First-principles data

When TiGa3 (112) (I4/mmm) grown on NaMgF3 (010) (Pnma) is calculated with r2SCAN+rVV10 (remark: this method failed a lab check: work of separation), the work of separation is 0.83 J/m^2.
When CuPd (110) on a LaScO3 (001) substrate is calculated with r2SCAN+rVV10 (remark: this method failed a lab check: a work of adhesion's change between two substrates), the work of separation is 1.45 J/m^2, the W_adh (upper limit 2 × metal surface energy) is 1.45 J/m^2 and the contact angle is 105 deg.
When Co (0001) on a TiN (001) substrate is calculated with r2SCAN+rVV10, the work of separation is 2.66 J/m^2, the W_adh (upper limit 2 × metal surface energy) is 2.66 J/m^2, the contact angle is 88 deg and the equilibrium interfacial distance d0 is 2.11 Å.
We ran r2SCAN+rVV10 on Sc (0001) on a V2C (110) substrate and found that its work of separation is 3.69 J/m^2, its W_adh (upper limit 2 × metal surface energy) is 3.00 J/m^2, its contact angle is 0 deg and its equilibrium interfacial distance d0 is 1.72 Å.
We ran r2SCAN+rVV10 on Re (0001) on a tetragonal zirconia-structured ZrO2 (001) substrate (remark: this method failed a lab check: a work of adhesion's change between two substrates) and found that its work of separation is 1.52 J/m^2, its W_adh (upper limit 2 × metal surface energy) is 1.52 J/m^2 and its contact angle is 122 deg.
We ran r2SCAN+rVV10 on BaMgF4 (010) (Cmc2_1) grown on Ba2ZnN2 (110) (I4/mmm) and found that its work of separation is 0.56 J/m^2, its shortest interatomic distance across the interface is 2.76 Å and its interface dipole is 0.16 eV.
When Cmc21 Rb2Se3(110) on P63/mmc InSe(0001) is calculated with r2SCAN+rVV10, the work of separation is 0.21 J/m^2, the shortest interatomic distance across the interface is 3.28 Å and the interface dipole is -0.40 eV.
When MoSi2 (101) (I4/mmm) grown on BPO4 (100) (I-4) is calculated with r2SCAN+rVV10 (remark: this method failed a lab check: work of separation), the work of separation is 0.20 J/m^2.
When P2/c InTaO4(010) on C2/m ZnV2O6(001) is calculated with r2SCAN+rVV10, the work of separation is 1.09 J/m^2, the shortest interatomic distance across the interface is 1.98 Å and the interface dipole is -0.74 eV.
We ran r2SCAN+rVV10 on Fm-3m PbSe(100) on Fm-3m CoO(100) and found that its work of separation is 0.88 J/m^2, its shortest interatomic distance across the interface is 2.75 Å and its interface dipole is -0.25 eV.
When InBO3 (10-14) (R-3c) grown on Ca2Ge (001) (Pnma) is calculated with r2SCAN+rVV10, the work of separation is 1.81 J/m^2, the shortest interatomic distance across the interface is 2.24 Å and the interface dipole is 1.25 eV.
We ran r2SCAN+rVV10 on CsGeI3 (11-20) (R3m) grown on RuP2 (101) (Pnnm) and found that its work of separation is 0.66 J/m^2, its shortest interatomic distance across the interface is 2.42 Å and its interface dipole is 0.24 eV.
We ran r2SCAN+rVV10 on AlAs (110) (F-43m) grown on Si3N4 (10-10) (P6_3/m) and found that its work of separation is 1.86 J/m^2, its shortest interatomic distance across the interface is 1.85 Å and its interface dipole is -1.18 eV.
We ran r2SCAN+rVV10 on HoTe (100) (Fm-3m) grown on ErAs (100) (Fm-3m) and found that its work of separation is 0.62 J/m^2, its shortest interatomic distance across the interface is 2.82 Å and its work function difference (HoTe minus ErAs) is -0.74 eV.
We ran r2SCAN+rVV10 on In (101) on a BeO (11−20) substrate (remark: this method failed a lab check: a work of adhesion's change between two substrates) and found that its work of separation is 0.34 J/m^2, its W_adh (upper limit 2 × metal surface energy) is 0.34 J/m^2 and its contact angle is 110 deg.
We ran r2SCAN+rVV10 on SrBiO3 (010) (P2_1/c) grown on SrZrO3 (001) (Pnma) and found that its work of separation is 2.33 J/m^2, its shortest interatomic distance across the interface is 2.07 Å and its interface dipole is 0.22 eV.
When Ni (111) on a NaTaO3 (001) substrate is calculated with r2SCAN+rVV10 (remark: this method failed a lab check: a work of adhesion's change between two substrates), the work of separation is 1.19 J/m^2, the W_adh (upper limit 2 × metal surface energy) is 1.19 J/m^2 and the contact angle is 121 deg.
When P63mc ZnO(0001)A on P63/mmc MoSe2(0001) is calculated with r2SCAN+rVV10, the work of separation is 0.57 J/m^2, the shortest interatomic distance across the interface is 2.73 Å and the interface dipole is 0.51 eV.
When Os (0001) on a baddeleyite-structured ZrO2 (001) substrate is calculated with r2SCAN+rVV10 (remark: this method failed a lab check: a work of adhesion's change between two substrates), the work of separation is 1.54 J/m^2, the W_adh (upper limit 2 × metal surface energy) is 1.54 J/m^2 and the contact angle is 125 deg.
We ran r2SCAN+rVV10 on Nb3B2 (110) (P4/mbm) grown on Ag (111) (Fm-3m) and found that its work of separation is 2.86 J/m^2, its shortest interatomic distance across the interface is 2.68 Å and its work function difference (Nb3B2 minus Ag) is 0.29 eV.
When ZnFe2O4 (100) (Fd-3m) grown on SnF4 (001) (I4/mmm) is calculated with r2SCAN+rVV10, the work of separation is 1.48 J/m^2, the shortest interatomic distance across the interface is 1.90 Å and the interface dipole is -1.60 eV.
When Cu (111) on a Hf-terminated SrHfO3 (010) substrate is calculated with r2SCAN+rVV10 (remark: this method failed a lab check: a work of adhesion's change between two substrates), the work of separation is 1.19 J/m^2, the W_adh (upper limit 2 × metal surface energy) is 1.19 J/m^2 and the contact angle is 111 deg.
We ran r2SCAN+rVV10 on ZnSiO3 (100) (C2/c) grown on MgF2 (101) (P4_2/mnm) and found that its work of separation is 0.89 J/m^2, its shortest interatomic distance across the interface is 1.99 Å and its interface dipole is -1.53 eV.
When Fddd RuAl2(001) on P63/mmc InSe(0001) is calculated with r2SCAN+rVV10, the work of separation is 0.66 J/m^2, the shortest interatomic distance across the interface is 2.56 Å and the interface dipole is -0.07 eV.
When MgAs4 (100) (P4_12_12) grown on Si3N4 (10-10) (P31c) is calculated with r2SCAN+rVV10, the work of separation is 1.19 J/m^2, the shortest interatomic distance across the interface is 1.97 Å and the interface dipole is -0.86 eV.
We ran r2SCAN+rVV10 on Ta (110) (Im-3m) grown on CuAl2 (110) (I4/mcm) and found that its work of separation is 3.82 J/m^2, its shortest interatomic distance across the interface is 2.67 Å and its work function difference (Ta minus CuAl2) is 0.54 eV.
We ran r2SCAN+rVV10 on LaB6 (111) (Pm-3m) grown on CaMg2As2 (0001) (P-3m1) (remark: this method failed a lab check: work of separation) and found that its work of separation is 0.80 J/m^2.
When TiN(001) on B-ended TiB2(0001) (aluminium diboride structure) is calculated with r2SCAN+rVV10, the work of separation is 3.14 J/m^2, the W_adh (upper limit 2 × metal surface energy) is 3.14 J/m^2, the contact angle is 40 deg and the equilibrium interfacial distance d0 is 2.29 Å.
We ran r2SCAN+rVV10 on Ir4Si5 (001) (P2_1/m) grown on Ag (100) (Fm-3m) and found that its work of separation is 2.23 J/m^2, its shortest interatomic distance across the interface is 2.38 Å and its work function difference (Ir4Si5 minus Ag) is 0.09 eV.
When ZnGa2S4 (100) (I-4) grown on ZnS (100) (F-43m) is calculated with r2SCAN+rVV10, the work of separation is 1.89 J/m^2, the shortest interatomic distance across the interface is 2.23 Å and the interface dipole is -0.58 eV.
We ran r2SCAN+rVV10 on I4/m Ti5Te4(100) on Cmc21 BaZnF4(010) (remark: this method failed a lab check: work of separation) and found that its work of separation is 0.27 J/m^2.
When Zr2Si (001) (I4/mcm) grown on Nb (100) (Im-3m) is calculated with r2SCAN+rVV10, the work of separation is 4.79 J/m^2, the shortest interatomic distance across the interface is 2.64 Å and the work function difference (Zr2Si minus Nb) is 1.18 eV.